## Ba2ZrTiO6 (Fm-3m), -2% biaxial strain in the (001) plane
r2SCAN results
total energy per atom referenced to zero strain: 12.91 meV/atom
average in-plane stress (σxx + σyy)/2 (tensile > 0): -7.848 GPa

## Sc4YN5 (C2/m, No. 12), -2% isotropic strain within the (001) plane
PET-OMat-S (machine-learned potential) results
total energy per atom referenced to zero strain: 13.17 meV/atom
average in-plane stress (σxx + σyy)/2 (tensile > 0): -8.928 GPa

## TaP (tantalum monophosphide) (P-6m2, No. 187), -1.2% isotropic strain within the (0001) plane
PET-OMat-S (machine-learned potential) results
total energy per atom referenced to zero strain: 4.844 meV/atom
average in-plane stress (σxx + σyy)/2 (tensile > 0): -4.137 GPa

## Al2GaN3 (Immm, No. 71), under biaxial strain of +2% in the (001) plane, other dimensions fixed
PBE results
total energy per atom referenced to zero strain: 13.04 meV/atom
average in-plane stress (σxx + σyy)/2 (tensile > 0): 11.43 GPa

## Ga5BAs6 (P3m1), -1.5% biaxial strain in the (10-10) plane
SevenNet-l3i5 (machine-learned potential) results
total energy per atom referenced to zero strain: 3.325 meV/atom
average in-plane stress (σxx + σyy)/2 (tensile > 0): -1.608 GPa

## Ba2LaSbO6 (R-3), +2% biaxial strain in the (0001) plane
LDA results
total energy per atom referenced to zero strain: 8.338 meV/atom
average in-plane stress (σxx + σyy)/2 (tensile > 0): 4.478 GPa

## Ni2CoFe (Pmm2, No. 25), -2.4% isotropic strain within the (100) plane
MACE-MPA-0 (machine-learned potential) results
total energy per atom referenced to zero strain: 11.26 meV/atom
average in-plane stress (σxx + σyy)/2 (tensile > 0): -7.208 GPa

## Ni3Pd3CoMn (P4mm, No. 99), -1% uniaxial strain parallel to [001]
PET-OMat-S (machine-learned potential) results
total energy per atom referenced to zero strain: 0.450 meV/atom
uniaxial stress (tension positive): -1.091 GPa

## Mg2AsBr (R-3m, No. 166), under biaxial strain of +1% in the (10-10) plane, other dimensions fixed
PET-OMAD-S (machine-learned potential) results
total energy per atom referenced to zero strain: 1.314 meV/atom
average in-plane stress (σxx + σyy)/2 (tensile > 0): 0.925 GPa

## Zn2SSe (Pmn21, No. 31), +0.8% isotropic strain within the (010) plane
PBEsol results
total energy per atom referenced to zero strain: 1.043 meV/atom
average in-plane stress (σxx + σyy)/2 (tensile > 0): 0.997 GPa

## InSc3N4 (Cmmm, No. 65), -1% uniaxial strain parallel to [001]
SevenNet-0 (machine-learned potential) results
total energy per atom referenced to zero strain: 0.958 meV/atom
uniaxial stress (tension positive): -2.614 GPa

## cubic strontium titanium trioxide (Pm-3m, No. 221), +1% uniaxial strain parallel to [111]
rigid-ion Morse (force field) results
total energy per atom referenced to zero strain: 1.125 meV/atom
uniaxial stress (tension positive): 2.982 GPa